Computed values

With r²SCAN+rVV10, we obtain for Ca4Mg2OsO4 in I4/mmm (remark: the magnetic order is undecided) a net spin moment of 0.02 μB per atom.

With hybrid DFT (HSE06), we obtain for TlGaO$_3$ in Pna2$_1$, no. 33 a theoretical E$_g$^dir of 1.68 eV, a theoretical E$_g$ (with SOC) of 1.61 eV, a D$_{calc}$ of 8.10 g cm⁻³ and an energy above the convex hull of competing phases of 53 meV atom⁻¹.

With DFT (r2SCAN), we obtain for Zr2Ga in P63/mmc a shear modulus of 56 GPa and an elastic modulus of 145 GPa.

With DFT (r2SCAN), we obtain for NbNF in Imma, no. 74 a D$_{calc}$ of 5.03 g cm⁻³, an energy above the convex hull of competing phases of 314 meV atom⁻¹, a cohesive energy E$_c$ of 5.81 eV per atom and a Fermi-level density of states of 0.16 per eV per atom.